| Compound | Symmetry | Functional | ΔHf [eV/atom] |
|---|---|---|---|
| Au4Sn2BiSb | I-4m2 | DFT (PBEsol) | -0.1 |
| Sb4N6O | No. 58 | r2SCAN meta-GGA | 0.6 |